Within r²SCAN, rubidium niobium oxide (Rb3Nb2O6) in I4/mmm is found to have a ΔEf of -2.43 eV per atom.